Calculated properties

With PET-OMat-S (machine-learned potential), we obtain for La3ScS (Pm-3m) a formation energy of -0.64 eV atom⁻¹.